{"formula": "KC6", "sg": "P6/mmm", "case": "spin-orbit: if heavy", "experiment": "KC6 (phase not stated): superconducting temperature = 1.5 K (intercalated under pressure)", "xc": "isotropic Eliashberg theory in r²SCAN", "superconducting temperature by isotropic Eliashberg theory [K]": 6.7}